Simulation summary

Within DFT (r2SCAN), TiSi3C4 [R3m] is found to have an energy of formation of -0.28 eV/atom.

triclinic As3P [P-1] was studied in rVV10, where its energy of formation equals 0.04 eV/atom.